Calculated properties

Within r2SCAN+rVV10, the titanium disulfide/single-layer MoSi2N4 contact is found to have a work of separation without relaxation of 0.300 J/m^2, an interfacial spacing of 3.26 Å, a contact work function of 5.92 eV and a vacuum level with the sheet relative to that without it of -0.494 eV.